Simulation summary

1. hexagonal CrRh₃ (P6̄m2, #187): DFT-PBEsol density of states N(E) averaged over approximately EF ± 0.4 eV 1.101 states/eV per atom
2. NiAs-type TiSe (P63/mmc), Sc substituting for Ti, 1 in 18: PBEsol+DMFT largest screened d-shell local moment in the paramagnetic phase 0.337 μ_B, max. instantaneous d moment 1.681 μ_B